Simulation summary

| Crystal | Space group | System | Method | Median heat-carrier MFP [nm] | κ-weighted median phonon speed [km s⁻¹] | Median τ of heat-carrying phonons [ps] |
|---|---|---|---|---|---|---|
| D022 TaNi3 | I4/mmm | at 300 K | r2SCAN | 25 | 2.6 | 10 |
| cubic Cu6ZrWS8 | F-43m | evaluated at temperature T = 300 K | r2SCAN | 55 | 2.2 | 19 |